compound & system & theory & result \\
\hline
O-deficient antipolar orthorhombic (Pbca) Hf0.5Zr0.5O2 with 3.12% of the O sites vacant, uncompensated & on a (111) polar-phase template at 0% epitaxial strain, in its own energetically favored orientation, one Hf16Zr16O62 quasirandom configuration & r2SCAN+rVV10 & effective coordination of Hf atoms 6.8; mean bond length of hafnium atoms 2.135 Å; effective coordination of Zr atoms 6.4; mean bond length of zirconium atoms 2.144 Å; effective coordination of O atoms 3.4; mean bond length of oxygen atoms 2.138 Å \\
P42/nmc tetragonal HfO2:(Y,F), Y on 3.12% of cation sites, F on 1.56% of anion sites & no applied stress, one SQS realization with cell contents Hf31YO63F & r2SCAN+rVV10 & effective coordination of Hf atoms 6.6; mean bond length of hafnium atoms 2.137 Å; mean bond length of oxygen atoms 2.140 Å \\
O-deficient antipolar orthorhombic (Pbca) Hf0.5Zr0.5O2 with 1.56% of the O sites vacant, uncompensated & on a (001) polar-phase template at +2% epitaxial strain, in its own energetically favored orientation, one Hf16Zr16O63 quasirandom configuration & r2SCAN+rVV10 & effective coordination of Hf atoms 6.8; mean bond length of hafnium atoms 2.149 Å; effective coordination of Zr atoms 6.6; mean bond length of zirconium atoms 2.159 Å; effective coordination of O atoms 3.4; mean bond length of oxygen atoms 2.152 Å \\
antipolar Hf0.5Zr0.5O2, orthorhombic, SG 61 (Pbca) & on a (101) polar-phase template at +2% epitaxial strain, in its own energetically favored orientation, one Hf16Zr16O64 quasirandom configuration & r2SCAN+rVV10 & effective coordination of Hf atoms 6.8; mean bond length of hafnium atoms 2.151 Å; effective coordination of Zr atoms 6.8; mean bond length of zirconium atoms 2.163 Å; effective coordination of O atoms 3.4; mean bond length of oxygen atoms 2.155 Å \\